Simulation summary

monoclinic Li3Y2PuS6 (#12) | r2SCAN | hole mass (at 10° from c) 23 m_e
orthorhombic La2YCuTe5 (#36) | r²SCAN+rVV10 | hole mass (along a) 0.24 m_e | hole mass (along c) 0.77 m_e | hole mass (along b) 1.1 m_e
triclinic Rb2In2B2P4O16(OH)2 (#2) | r2SCAN | hole mass (at 13° from a) 4.4 m_e | hole mass (at 9° from [01−1]) 7.6 m_e
monoclinic BaMgSbF7 (#14) | r2SCAN | hole mass (along b) 6.0 m_e | hole mass (at 6° from c) 10 m_e | hole mass (at 6° from the normal to the bc plane) 42 m_e
rhombohedral La2ZnZrO6 (#148) | r2SCAN | hole mass (in the ab plane) 1.3 m_e | hole mass (along c) 1.5 m_e
BaBeF4 (Pnma) | r2SCAN | hole mass (along b) 8.5 m_e | hole mass (along c) 22 m_e | hole mass (along a) 41 m_e
rhombohedral SrTeO3 (#148) | r²SCAN+rVV10 | hole mass (in the ab plane) 2.2 m_e | hole mass (along c) 0.82 m_e
triclinic GeClF (#1) | r²SCAN+rVV10 | hole mass (at 19° from b) 1.2 m_e | hole mass (at 18° from [10−1]) 3.2 m_e | hole mass (at 22° from the normal to the bc plane) 11 m_e
BeGa2S4 (I-4) | r2SCAN | hole mass (in the ab plane) 0.77 m_e | hole mass (along c) 1.1 m_e
Nb2Te9 (P-1) | r²SCAN+rVV10 | hole mass (at 11° from [011]) 1.6 m_e | hole mass (at 23° from [10−1]) 3.8 m_e | hole mass (at 8° from [1−11]) 4.4 m_e
rhombohedral ZrHSI (#160) | r²SCAN+rVV10 | hole mass (in the ab plane) 1.0 m_e | hole mass (along c) 1.6 m_e
LiPdIO6 (P-31c) | r2SCAN | hole mass (in the ab plane) 4.9 m_e | hole mass (along c) 2.4 m_e
rhombohedral AlSe (#160) | r²SCAN+rVV10 | hole mass (in the ab plane) 3.2 m_e | hole mass (along c) 0.21 m_e
triclinic K6NiSi2O8 (#2) | r²SCAN+U | hole mass (at 5° from [1−1−1]) 30 m_e
Na2SO4 (Cmcm) | r2SCAN | hole mass (along a) 3.3 m_e | hole mass (along c) 3.5 m_e | hole mass (along b) 5.2 m_e
tetragonal BaSrHfS4 (#107) | r²SCAN+rVV10 | hole mass (in the ab plane) 1.5 m_e | hole mass (along c) 0.52 m_e
monoclinic Ba3As2P4O16 (#15) | r2SCAN | hole mass (at 16° from a) 7.3 m_e | hole mass (along b) 28 m_e | hole mass (at 16° from the normal to the ab plane) 32 m_e
Sr3H5F (Cmcm) | r2SCAN | hole mass (along a) 0.42 m_e | hole mass (along c) 0.49 m_e
WTeSe (P-3m1) | r²SCAN+rVV10 | hole mass (in the ab plane) 0.55 m_e
KAl2(PO4)2(OH)·4H2O (Pba2) | r²SCAN+rVV10 | hole mass (along c) 17 m_e | hole mass (along a) 18 m_e | hole mass (along b) 19 m_e
monoclinic RbGeP (#8) | r²SCAN+rVV10 | hole mass (at 12° from the normal to the ab plane) 2.6 m_e | hole mass (along b) 7.4 m_e | hole mass (at 12° from a) 7.5 m_e
monoclinic CsLuP2Se7 (#5) | r²SCAN+rVV10 | hole mass (at 22° from c) 1.8 m_e | hole mass (at 8° from [101]) 2.1 m_e | hole mass (along b) 2.3 m_e
C12H13CsO9 (P-1) | r²SCAN+rVV10 | hole mass (along [101]) 8.8 m_e | hole mass (at 16° from the normal to the ac plane) 18 m_e
orthorhombic Na2S2O6·2H2O (#62) | r2SCAN | hole mass (along a) 19 m_e | hole mass (along b) 21 m_e | hole mass (along c) 23 m_e